DFT results

With r2SCAN molecular dynamics, we obtain for the recoil ejection of Si from the surface of bare Si0.5Ge0.5(100)-p(2×2) with asymmetric dimers (single recoil event of 6.391 eV, Si knocked outward at 0° to the surface normal, starting 0.88 Å below the highest atom, 3 Si-Ge bonds to the substrate, 1.22 nm² supercell at 0 K) an atomic-sphere magnetic moment of the Si at t = 8.21 fs of 0.00 μ_B, an atomic-sphere magnetic moment of the Si at t = 17.22 fs of 0.22 μ_B, an atomic-sphere magnetic moment of the Si at t = 25.4 fs of 0.02 μ_B, an atomic-sphere magnetic moment of the Si at t = 36.09 fs of 0.02 μ_B, an atomic-sphere magnetic moment of the Si at t = 49.08 fs of 0.31 μ_B and an atomic-sphere magnetic moment of the Si at t = 66.27 fs of 0.46 μ_B.